Computed values

crystal & space group & theory & result \\
\hline
Rb3TaO4 & Pnma & r2SCAN & mass density 4.78 g/cc; energy relative to the most stable decomposition products -93 meV/atom; cohesive energy Ec 5.11 eV per atom \\
C2Hf3MgN2 & R-3m, rhombohedral & r2SCAN & mass density 10.69 g/cc; energy relative to the most stable decomposition products 42 meV/atom; cohesive energy Ec 7.08 eV per atom; density of states at the Fermi level 0.09 per eV per atom \\
Cu2O5Si2 & Ccc2, orthorhombic & r2SCAN+U+rVV10 & mass density 3.30 g/cc \\
niobium tetratelluride & P4/mcc, tetragonal & r2SCAN+rVV10 & mass density 6.80 g/cc; energy relative to the most stable decomposition products 18 meV/atom; cohesive energy Ec 3.72 eV per atom; density of states at the Fermi level 0.29 per eV per atom \\
B4Ba2In5N4 & P-6m2, hexagonal & PBEsol & mass density 5.49 g/cc; density of states at the Fermi level 0.43 per eV per atom \\
Ag7EuGaSe8Sn3Te4 & P1, triclinic & r2SCAN+rVV10 & mass density 6.00 g/cc; energy relative to the most stable decomposition products 92 meV/atom; cohesive energy Ec 3.28 eV per atom \\
AgO4V & C2/c, monoclinic & r2SCAN & mass density 4.00 g/cc; energy relative to the most stable decomposition products 154 meV/atom; cohesive energy Ec 4.55 eV per atom \\
Bi4NiRh & P21/c, monoclinic & r2SCAN+rVV10 & mass density 11.70 g/cc; energy relative to the most stable decomposition products 78 meV/atom; cohesive energy Ec 3.53 eV per atom; density of states at the Fermi level 0.62 per eV per atom \\
NaCa15Y31GeO64 & Cm & r2SCAN & mass density 4.24 g/cc; energy relative to the most stable decomposition products 73 meV/atom; cohesive energy Ec 6.63 eV per atom \\
CCl2Hf2 & R-3m, rhombohedral & rev-vdW-DF2 & mass density 8.22 g/cc; energy relative to the most stable decomposition products -88 meV/atom; density of states at the Fermi level 0.26 per eV per atom \\
CuHf3Na5O18Te3 & P-1, triclinic & r2SCAN & mass density 5.74 g/cc; energy relative to the most stable decomposition products 64 meV/atom; cohesive energy Ec 5.00 eV per atom \\
AgHgTi6 & Pm-3, cubic & r2SCAN+rVV10 & mass density 7.32 g/cc; energy relative to the most stable decomposition products 30 meV/atom; cohesive energy Ec 4.25 eV per atom; density of states at the Fermi level 0.94 per eV per atom \\